Simulation summary

With r²SCAN, we obtain for Cu on P's site in MoP in P-6m2 (remark: not checked against measurements) a Cu impurity formation energy, referenced to bulk Cu and bulk P of 2.71 eV. Calculations on interstitial Si in Ta2C in P-3m1 with RPBE on r²SCAN geometries (remark: not checked against measurements; it pushes an atom of C off its site) yield a solution energy of Si relative to bulk Si of 3.74 eV. With PBE0-D3(BJ) on r²SCAN+rVV10 geometries, we obtain for one H2 molecule in organosilicate glass (SiCOH) with CH3/Si = 2/3 (Si27C18O45H54 model) (lowest-energy site in one cell, centered 2.83 Å from the nearest atom of the pristine glass, shortest H–H contact 2.81 Å) (remark: not checked against measurements; the glass is a bond-switching model) an insertion energy (from the gas phase, negative when bound) of -0.17 eV. With HSE06 on r²SCAN geometries, we obtain for interstitial Zn in Si-rich a-SiN:H (13 at.% H) (charge state +2, E_F at midgap, averaged over the lowest-energy site of each cell) (remark: not checked against measurements; the glass is a bond-switching model; the glass settled further in some cells) an E_sol (ref. free Zn atom) of 1.46 eV. With optB86b-vdW on r²SCAN geometries, we obtain for Al on Re's site in Re in P63/mmc (remark: not checked against measurements) a solution energy of Al relative to bulk Al of 0.03 eV. With optB86b-vdW on r²SCAN geometries, we obtain for a copper-on-niobium substitution in cubic niobium carbide (NbC) in Fm-3m, #225 (remark: not checked against measurements) a Cu impurity formation energy, referenced to bulk Cu and bulk Nb of 4.50 eV. With HSE06 on r²SCAN geometries, we obtain for an extra La atom in amorphous TiO2 (charge +3, Fermi level at mid-gap, mean over cells' lowest sites) (remark: not checked against measurements; a learned potential made the glass) an E_sol (ref. free La atom) of -13.36 eV. Calculations on one nitrogen atom captured by a single vacancy in hexagonal hafnium (Hf) in P63/mmc, #194 (N coordinated by 5 Hf, vacancy formation energy included, N referenced to gas-phase N2) with RPBE on rescaled r²SCAN geometries (remark: not checked against measurements; a site further from the vacancy may bind it more) yield a solution energy E_sol excluding zero-point energy of -0.75 eV and a dissolution energy with r2SCAN zero-point correction of -0.73 eV. With r²SCAN+rVV10, we obtain for one He atom in ZrSiO4 (amorphous) (most stable site in a single supercell, center 2.56 Å from the nearest unperturbed host atom, shortest guest–host distance d(He–O) = 2.63 Å) (remark: not checked against measurements; a learned potential made the glass) an insertion energy (from the gas phase, negative when bound) of 0.00 eV and a zero-point vibrational energy (ZPVE) correction to the solution energy of 0.03 eV. Calculations on interstitial H in MoC in P-6m2 (most stable site, H next to 3 Mo and 6 C, H taken from H2 gas) with PBEsol on rescaled r²SCAN geometries (remark: not checked against measurements) yield a solution energy E_sol excluding zero-point energy of 0.47 eV and a dissolution energy with r2SCAN zero-point correction of 0.61 eV. With PBEsol on r²SCAN geometries, we obtain for a molybdenum substitutional in cubic niobium (Nb) in Im-3m, #229 (remark: not checked against measurements) a solution energy of Mo relative to bulk Mo of -0.21 eV. With PBEsol on r²SCAN geometries, we obtain for gallium interstitial in hydrogenated SiCN glass, 21 at.% hydrogen (charge state +2, E_F at midgap, averaged over the lowest-energy site of each cell) (remark: not checked against measurements; the glass is a bond-switching model; the guest binds to a flaw of the glass in some cells; the glass settled further in some cells) a solution energy relative to bulk Ga of 1.48 eV and an E_sol (ref. free Ga atom) of -1.59 eV. With r²SCAN, we obtain for Co on Zr's site in Zr in P63/mmc (remark: not checked against measurements) a solution energy of Co relative to bulk Co of 0.88 eV. Calculations on one H2 molecule in borosilicate glass with four B to 15 Si (modelled as Si30B8O72) (at one cell's lowest site, centred 2.98 Å from the nearest atom of the undisturbed glass, closest contact H to O 2.68 Å) with r²SCAN+rVV10 (remark: not checked against measurements; the glass is a bond-switching model) yield an insertion energy (from the gas phase, negative when bound) of -0.13 eV and a zero-point vibrational energy (ZPVE) correction to the solution energy of 0.05 eV. Calculations on Mo_i in amorphous HfAl2O5 (charge state +5, E_F at midgap, averaged over the lowest-energy site of each cell) with DD-PBE0 on r²SCAN geometries (remark: not checked against measurements; a learned potential made the glass) yield an E_sol (ref. free Mo atom) of -3.09 eV. With r²SCAN, we obtain for Cu_i in amorphous SrTiO3 (charge state +1, E_F at midgap, averaged over the lowest-energy site of each cell) (remark: not checked against measurements; a learned potential made the glass) a solution energy relative to bulk Cu of 0.39 eV and an E_sol (ref. free Cu atom) of -3.51 eV. With RPBE on r²SCAN geometries, we obtain for Li on Al's site in NiAl in Pm-3m (rich limits set by the pure elements or spontaneous vacancies, ignoring other compounds) (remark: not checked against measurements) a defect formation energy of dissolved Li, Ni-rich chemical potentials, bulk Li reference of -0.35 eV and a defect formation energy of dissolved Li, Al-rich chemical potentials, bulk Li reference of 0.69 eV. With r²SCAN+rVV10, we obtain for one NO molecule in amorphous organosilicate dielectric (SiCOH) averaging 0.33 methyl groups per silicon atom (simulated as Si30C10O55H30) (most stable site in a single supercell, center 2.87 Å from the nearest unperturbed host atom, shortest guest–host distance d(O–H) = 2.79 Å) (remark: not checked against measurements; the glass is a bond-switching model; the search can miss sites where the gas takes an electron or reacts) an insertion energy (from the gas phase, negative when bound) of -0.30 eV and a zero-point vibrational energy (ZPVE) correction to the solution energy of 0.02 eV. Calculations on Co on B's site in TiB2 in P6/mmm (rich limits set by the pure elements or spontaneous vacancies, ignoring other compounds) with PBEsol on r²SCAN geometries (remark: not checked against measurements; may not be converged with the cell's size) yield a defect formation energy of dissolved Co, Ti-rich chemical potentials, bulk Co reference of 2.09 eV and a defect formation energy of dissolved Co, B-rich chemical potentials, bulk Co reference of 3.79 eV. With PBE0-D3(BJ) on r²SCAN+rVV10 geometries, we obtain for one CO molecule in hydrogenated amorphous silicon carbonitride (SiCN:H) with 39% H (modelled as Si36N22C28H54) (at one cell's lowest site, centred 2.22 Å from the nearest atom of the undisturbed glass, closest contact O to H 2.52 Å) (remark: not checked against measurements; the glass is a bond-switching model; for the intact gas, which may also react with the glass) an insertion energy (from the gas phase, negative when bound) of -0.21 eV. With PBE0-D3(BJ) on r²SCAN+rVV10 geometries, we obtain for one CO molecule in borophosphosilicate glass (BPSG) with 3 B and 2 P atoms per 14 Si atoms (Si28B6P4O75 cell) (most stable site in a single supercell, center 2.86 Å from the nearest unperturbed host atom, shortest guest–host distance d(C–O) = 2.87 Å) (remark: not checked against measurements; the glass is a bond-switching model) an insertion energy (from the gas phase, negative when bound) of -0.24 eV. Calculations on one H2O molecule in Si-rich a-SiN:H with 13 at.% H (Si52N56H16 model) (lowest-energy site in one cell, centered 2.13 Å from the nearest atom of the pristine glass, shortest H–H contact 1.71 Å) with rev-vdW-DF2 on r²SCAN+rVV10 geometries (remark: not checked against measurements; the glass is a bond-switching model; for the intact gas, which may also react with the glass) yield an insertion energy (from the gas phase, negative when bound) of -0.68 eV. With PBE0-D3(BJ) on r²SCAN+rVV10 geometries, we obtain for one Cl2 molecule in F-doped silicon oxide (SiOF) with 7 at.% F (amorphous Si36F8O68 model) (most stable site in a single supercell, center 2.92 Å from the nearest unperturbed host atom, shortest guest–host distance d(Cl–O) = 3.16 Å) (remark: not checked against measurements; the glass is a bond-switching model) an insertion energy (from the gas phase, negative when bound) of -0.50 eV. With RPBE on r²SCAN geometries, we obtain for a sodium-on-silicon substitution in tetragonal tungsten disilicide (WSi2) in I4/mmm, #139 (chemical-potential range limited by precipitation of the pure elements or by vacancies forming spontaneously, without other compounds as competing phases) (remark: not checked against measurements; may not be converged with the cell's size) a defect formation energy of dissolved Na, W-rich chemical potentials, bulk Na reference of 2.90 eV and a defect formation energy of dissolved Na, Si-rich chemical potentials, bulk Na reference of 3.36 eV.